Q: What does crystal optics for second-harmonic generation (r²SCAN's bands, shifted to HSE06's gap) give for CsKCdSiS4 [I-4] (wavelength: 1064)?
A: The birefringence (λ = 1064 nm) is 0.063 and the short-wavelength phase-matching limit of the SHG output is 557 nm.